Compound & System & Functional & Quadrupole coupling eQVzz/h of ²⁷Al [MHz] & Net spin on the atom (in its Voronoi cell) [electrons] \\
\hline
argutite (GeO2) & pair made of germanium-site aluminum and germanium-site aluminum, charge -1, spin 1/2, about Cs symmetry, nucleus: Al with 6 O at 1.84 to 1.97 Å, part of the defect, 1.97 Å from the atom with the most spin & r2SCAN on HSE06 geometries & -4.03 & -0.006 \\